Calculated properties

With ωB97X-D3(BJ), we obtain for gaseous SbHMe2 (name: hydridodimethylantimony) a ZPE correction of 2.183 eV.
Calculations on gaseous In(NCO)3⁻ (doublet, anion of: tris(isocyanato)indium) with ωB97X-D3(BJ) yield a ZPE correction of 1.044 eV.